We ran MACE-MPA-0 (machine-learned potential) on trigonal Ba1 Ir1 O6 Rh1 (P312, #149) and found that its lowest optical phonon at the zone centre (negative if imaginary) is 78.64 cm⁻¹.
When InHCl (I4/mmm) is calculated with HISS, the lowest optical phonon at the zone centre (negative if imaginary) is 28.24 cm⁻¹.
We ran DFT (LDA) on IrPTe (P213) and found that its lowest optical phonon at the zone centre (negative if imaginary) is 112.0 cm⁻¹.
We ran MACE-MPA-0 (machine-learned potential) on triclinic In2 Mg1 Se6 Zn2 (P1, #1) ((100) plane strained biaxially by -1%) and found that its lowest optical phonon at the zone centre (negative if imaginary) is 44.59 cm⁻¹.
When rhombohedral In2 Mg1 O6 Ti1 (R3, #146) is calculated with DFT-r2SCAN, the lowest optical phonon at the zone centre (negative if imaginary) is 136.4 cm⁻¹.
When tetragonal Hg1 Te2 Zn1 (I4̄2d, #122) (at p = 1.5 GPa) is calculated with HISS, the lowest optical phonon at the zone centre (negative if imaginary) is 32.19 cm⁻¹.
When rhombohedral Al3 As2 Ga2 P3 (R3m, #160) (under biaxial strain of +1% in the (0001) plane, other dimensions fixed) is calculated with DFT-PBEsol, the lowest optical phonon at the zone centre (negative if imaginary) is 49.84 cm⁻¹.
When monoclinic Al2 S1 Se1 Te1 (Cc, #9) (fixed Ga₂TeSSe cell) is calculated with DFT-r2SCAN, the lowest optical phonon at the zone centre (negative if imaginary) is 54.52 cm⁻¹, the mean electronic relative permittivity is 4.923 and the long-wavelength refractive index (mean over directions) is 2.219.
When K2GaScO4 (P2/m) is calculated with DFT-r2SCAN, the lowest optical phonon at the zone centre (negative if imaginary) is 119.9 cm⁻¹, the mean electronic relative permittivity is 3.591 and the long-wavelength refractive index (mean over directions) is 1.895.
When monoclinic Cd2 Pb2 S3 Se1 (C2, #5) (fixed Cd₂Hg₂SeS₃ cell) is calculated with DFT-PBEsol, the lowest optical phonon at the zone centre (negative if imaginary) is -53.42 cm⁻¹.
When tetragonal Ge1 Mo1 Y1 (P4/nmm, #129) is calculated with PET-OMat-S (machine-learned potential), the lowest optical phonon at the zone centre (negative if imaginary) is 88.90 cm⁻¹.
We ran DFT-r2SCAN on tetragonal Li1 S2 Y1 (I4₁/amd, #141) ((001) plane strained biaxially by -0.8%) and found that its lowest optical phonon at the zone centre (negative if imaginary) is 96.89 cm⁻¹, its mean electronic relative permittivity is 5.454, its long-wavelength refractive index (mean over directions) is 2.335 and its birefringence (extraordinary less ordinary index) is -0.055.